Calculated properties

compound  system  functional  isomer shift against EuF3 (Eu) [mm/s]
melilite-type Eu2P3N7  Mössbauer hyperfine parameters of 151Eu  DFT (r2SCAN)  -0.2